First-principles data

PET-OMAD-S (machine-learned potential) gives Ca3Au2AgTl3 (space group P-62m, No. 189) a softest optical mode frequency at q = 0 (negative if unstable) of 50.82 cm⁻¹.
HSE06 hybrid DFT gives MgSn (space group Pm-3m) a formation energy per atom of 0.0 eV/atom.
DFT (PBEsol) predicts that NaGeP (space group P63mc, No. 186) has an effective mass of electrons of 0.26 m₀.
MACE-MPA-0 (machine-learned potential) predicts that Ag8In3 (space group C2/m, No. 12) has a formation energy per atom of -0.1 eV/atom.
DFT (PBEsol) predicts that CaCd3Se2Te2 (space group P3m1) (remark: without LO-TO splitting) has a highest Γ-point phonon frequency of 230 cm⁻¹.
HSE06 hybrid DFT gives H4MnAs3NS6 (space group R3, No. 146) ((0001) plane strained biaxially by +2.25%, remaining dimensions unchanged) an effective mass of electrons of 1.01 m₀.
MACE-MPA-0 (machine-learned potential) predicts that FePdCu2 (space group I-4m2) has a bulk modulus of 160 GPa.
rSCAN predicts that TiNi2Pt (space group P4/mmm, No. 123) (ε_biax = -3% in the (001) plane) has a mean Fermi speed of 3.272 10⁵ m/s.
EAM (force field) predicts that MgTi3Fe4 (space group R-3m) has an elastic stiffness c44 of 42.76 GPa, a Poisson's ratio from the Hill-averaged bulk and shear moduli of 0.342, an isotropic aggregate V_P of 6.096 km/s, a polycrystalline transverse sound velocity of 2.991 km/s and an elastic-constant Debye temperature T_D of 407.6 K.
r2SCAN meta-GGA predicts that MgPb3S2Se2 (space group R3m) has an effective mass of electrons of 0.27 m₀.
HSEsol gives SrTeSe2 (space group P4mm, No. 99) a V/N of 28 Å^3/atom.
MGGAC gives C20H17ClN2O4 (space group P1, No. 1) (under 4 GPa pressure) (remark: doubtful) a hole eff. mass (directional harmonic avg.) of 2.573 m₀.